{"compound": "CaMg2In5", "space_group": "I4/mmm", "method": "r²SCAN", "absorption cross section per unit volume of a small sphere in water from 400 to 700 nm [μm²/μm³]": 8.2, "absorption cross section per unit volume of a small sphere in water from 700 to 1350 nm [μm²/μm³]": 1.8}